[r2SCAN+rVV10] Cu2PSe3 (P21/c) (remark: with most of the surface rearranged): area-weighted mean surface energy from the Wulff construction = 0.27 J/m2, surface area fraction of the dominant form on the equilibrium crystal shape = 30 %, Wulff shape flatness = 1.14, Wulff shape elongation = 1.33, Wadell sphericity of the Wulff polyhedron = 0.87, formation energy of a 5 nm nanoparticle = -0.022 eV per atom
[r2SCAN+rVV10] KZr2Te6 (Immm): area-weighted mean surface energy from the Wulff construction = 0.36 J/m2, surface area fraction of the dominant form on the equilibrium crystal shape = 56 %, Wulff shape flatness = 1.085, Wulff shape elongation = 2.06, Wadell sphericity of the Wulff polyhedron = 0.86, formation energy of a 5 nm nanoparticle = -0.865 eV per atom
[DFT-r2SCAN] Zr4Zn2O (Fd-3m): area-weighted mean surface energy from the Wulff construction = 1.83 J/m2, Wulff shape flatness = 1, Wulff shape elongation = 1, Wadell sphericity of the Wulff polyhedron = 0.98, formation energy of a 5 nm nanoparticle = -0.814 eV per atom
[DFT-PBEsol] V7Sn intermetallic (I4/mmm), face: (0 0 1): area-weighted mean surface energy from the Wulff construction = 2.34 J/m2, surface area fraction of the dominant form on the equilibrium crystal shape = 31 %, Wulff shape flatness = 1.13, Wulff shape elongation = 1, Wadell sphericity of the Wulff polyhedron = 0.96, formation energy of a 5 nm nanoparticle = 0.222 eV per atom
[DFT-PBEsol] barium scandium oxide BaScO3 (Pm-3m) (remark: with most of the surface rearranged): area-weighted mean surface energy from the Wulff construction = 0.815 J/m2, Wulff shape flatness = 1, Wulff shape elongation = 1, Wadell sphericity of the Wulff polyhedron = 0.97, formation energy of a 5 nm nanoparticle = -2.790 eV per atom
[r2SCAN+U+rVV10] thallium iron molybdenum oxide TlFeMo2O8 (P-3): area-weighted mean surface energy from the Wulff construction = 0.44 J/m2, Wulff shape flatness = 1.882, Wulff shape elongation = 1, Wadell sphericity of the Wulff polyhedron = 0.86, formation energy of a 5 nm nanoparticle = -1.698 eV per atom
[DFT-r2SCAN] scandium nitride Sc5N4 (C2/m): area-weighted mean surface energy from the Wulff construction = 1.35 J/m2, surface area fraction of the dominant form on the equilibrium crystal shape = 67 %, Wulff shape flatness = 1.001, Wulff shape elongation = 1.01, Wadell sphericity of the Wulff polyhedron = 0.81, formation energy of a 5 nm nanoparticle = -1.786 eV per atom
[DFT-r2SCAN] Zr2TaB6 (P6/mmm): area-weighted mean surface energy from the Wulff construction = 2.573 J/m2, Wulff shape elongation = 1, Wadell sphericity of the Wulff polyhedron = 0.92
[DFT-r2SCAN] Fe3CoGa intermetallic (R-3m): area-weighted mean surface energy from the Wulff construction = 2.23 J/m2, Wulff shape flatness = 1.01, Wulff shape elongation = 1, Wadell sphericity of the Wulff polyhedron = 0.97, formation energy of a 5 nm nanoparticle = 0.069 eV per atom
[DFT-r2SCAN] Th2Ru intermetallic (I4/mcm) (remark: with most of the surface rearranged): area-weighted mean surface energy from the Wulff construction = 1.01 J/m2, Wulff shape flatness = 1, Wulff shape elongation = 1.27, Wadell sphericity of the Wulff polyhedron = 0.95, formation energy of a 5 nm nanoparticle = -0.134 eV per atom
[r2SCAN+rVV10] Rh2AgZn3 intermetallic (P4/mmm): area-weighted mean surface energy from the Wulff construction = 1.827 J/m2, surface area fraction of the dominant form on the equilibrium crystal shape = 23 %, Wulff shape flatness = 1.28, Wulff shape elongation = 1, Wadell sphericity of the Wulff polyhedron = 0.94, formation energy of a 5 nm nanoparticle = -0.152 eV per atom
[r2SCAN+rVV10] Hf3O8Si (I-42m): area-weighted mean surface energy from the Wulff construction = 1.86 J/m2, surface area fraction of the dominant form on the equilibrium crystal shape = 30 %, Wulff shape flatness = 1.08, Wulff shape elongation = 1, Wadell sphericity of the Wulff polyhedron = 0.955, formation energy of a 5 nm nanoparticle = -3.484 eV per atom
[r2SCAN+rVV10] hcp Mg (P63/mmc): area-weighted mean surface energy from the Wulff construction = 0.779 J/m2, surface area fraction of the dominant form on the equilibrium crystal shape = 48 %, Wulff shape flatness = 1.06, Wulff shape elongation = 1, Wadell sphericity of the Wulff polyhedron = 0.94, formation energy of a 5 nm nanoparticle = 0.138 eV per atom; vs measured: mean surface energy 0.79 J/m²
[DFT-r2SCAN] Nb2W5 intermetallic (R-3m), face: (0 1 14): area-weighted mean surface energy from the Wulff construction = 3.34 J/m2, Wulff shape flatness = 1, Wulff shape elongation = 1, Wadell sphericity of the Wulff polyhedron = 0.96, formation energy of a 5 nm nanoparticle = 0.374 eV per atom, area fraction of {0 1 14} facets in the Wulff shape = 7 %
[DFT-r2SCAN] Sc3Zr2In3 intermetallic (P63/mcm): area-weighted mean surface energy from the Wulff construction = 1.33 J/m2, surface area fraction of the dominant form on the equilibrium crystal shape = 31 %, Wulff shape flatness = 1.02, Wulff shape elongation = 1, Wadell sphericity of the Wulff polyhedron = 0.97, formation energy of a 5 nm nanoparticle = -0.141 eV per atom
[DFT-r2SCAN] Ba5In4Bi5 intermetallic (P4nc) (remark: with most of the surface rearranged): area-weighted mean surface energy from the Wulff construction = 0.47 J/m2, surface area fraction of the dominant form on the equilibrium crystal shape = 28 %, Wulff shape flatness = 1.15, Wulff shape elongation = 1, Wadell sphericity of the Wulff polyhedron = 0.97, formation energy of a 5 nm nanoparticle = -0.709 eV per atom